1. Ge6 Pb1 Si4 Sn1 (C2): r²SCAN formation energy 0.09 eV/atom
2. ordered CuIn₀.₅Al₀.₅Te₂ (I4̄2m): HSE formation energy -0.47 eV/atom
3. ordered HfS₀.₅Se₁.₅ (Pmn2₁): optB88-vdW (remark: doubtful: it includes the strain energy of another functional's geometry) formation energy -1.52 eV/atom
4. ordered Cs₂La₂Bi₂Se₀.₅S₀.₅ (Cmmm): PET-OMat-S (machine-learned potential) formation energy -1.02 eV/atom
5. YLuH2O2S2 (Pm): SevenNet-l3i5 (machine-learned potential) formation energy -2.04 eV/atom
6. Be1 Hg1 Te3 Zn1 (Imm2): GGA-PBEsol formation energy -0.27 eV/atom
7. Al16 Ir7 Ti6 (Fm3̄m): r²SCAN formation energy -0.84 eV/atom
8. In3GaAs2Sb2 (Amm2): MS2 formation energy -0.13 eV/atom
9. K1 Rh1 Se2 (R3̄m): revTPSS (remark: doubtful: it includes the strain energy of another functional's geometry) formation energy -0.71 eV/atom
10. Cd1 Na1 P1 S4 (I4̄): GGA-PBEsol formation energy -0.59 eV/atom
11. In3 Ni5 Sn2 (Cmcm): r2SCAN+rVV10 (remark: doubtful: it includes the strain energy of another functional's geometry) formation energy -0.22 eV/atom
12. 1T-CrTe2 (P-3m1): r2SCAN+rVV10 (remark: doubtful: it includes the strain energy of another functional's geometry) formation energy -0.36 eV/atom
13. Mn2 V6 Zr1 (C2/m): SevenNet-l3i5 (machine-learned potential) formation energy -0.06 eV/atom
14. Y6Rh5Ga (Immm): vdW-DF-C09 (remark: doubtful: it includes the strain energy of another functional's geometry) formation energy -0.80 eV/atom
15. Ta1 W6 (I4/mmm): DFT-LDA (remark: doubtful: it includes the strain energy of another functional's geometry) formation energy -0.05 eV/atom
16. ζ-Cu₁₀Sn₃ (P6₃/m): BEEF-vdW (remark: doubtful: it includes the strain energy of another functional's geometry) formation energy 0.03 eV/atom
17. Bi1 La3 O12 Pb2 Sn2 (R3): MACE-MPA-0+D3(BJ) (machine-learned potential) formation energy -2.35 eV/atom
18. In1 N3 Sc1 Y1 (Pmmn): r²SCAN formation energy -1.32 eV/atom
19. Hf4 Nb1 S10 (C2/m): rev-vdW-DF2 (remark: doubtful: it includes the strain energy of another functional's geometry) formation energy -1.67 eV/atom
20. Mo4Se5Te3 (Cm): r2SCAN+D3(BJ) formation energy -0.56 eV/atom
21. Ni1 P1 Ta4 (P4/mcc): DFT-LDA (remark: doubtful: it includes the strain energy of another functional's geometry) formation energy -0.50 eV/atom
22. Nb1 Si10 W4 (I4/mmm): r²SCAN formation energy -0.33 eV/atom
23. Fe1 Mg1 Pt1 Rh1 (F4̄3m): PET-OMat-S (machine-learned potential) formation energy -0.39 eV/atom
24. C4 Ta1 Zr7 (P3m1): HSE formation energy -0.71 eV/atom
25. ordered Ba₀.₅Sr₀.₅AgSn₆ (I4/mmm): r²SCAN formation energy -0.11 eV/atom
26. In2Po5 (C2/m), sheet, 1 layer: PBEsol+D3(BJ)+SOC (remark: doubtful: it includes the strain energy of another functional's geometry) formation energy 0.24 eV/atom
27. Ti2Al5 (C2/m): GGA-PBEsol formation energy -0.21 eV/atom
28. Ba2SnBi2 (Immm): r2SCAN+SOC formation energy -0.85 eV/atom
29. Co2AgCu2 (P3m1): GGA-PBEsol formation energy 0.18 eV/atom
30. Cs1 K1 S1 Sr2 Te2 (Cm): DFT-LDA (remark: doubtful: it includes the strain energy of another functional's geometry) formation energy -1.43 eV/atom
31. Zr3Rh2AuAl3 (P-62m): r2SCAN+SOC (remark: doubtful: it includes the strain energy of another functional's geometry) formation energy -0.85 eV/atom
32. Bi1 In3 S6 (P2₁/m): PET-OMAD-S (machine-learned potential) formation energy -0.53 eV/atom